{"formula": "hydroxylated α-cristobalite SiO2(101) (single silanols, 4.9 OH/nm²)", "case": "band of the Ta-O stretch of OH bonded to Hf and Ta (one mode per cell) at the reacting site after the step Ta-O-H* + HfCl4 → Ta-O-HfCl3* + HCl (earlier: TaCl5 binds at O-H and loses Cl as HCl, then H2O replaces the grafted group's Cl with OH, releasing HCl (four times)), 1.6 nm² surface cell", "xc": "r²SCAN+rVV10", "remark": "such values missed their lab check in r2SCAN+rVV10; the product may have lower forms", "harmonic wavenumber [cm-1]": 489}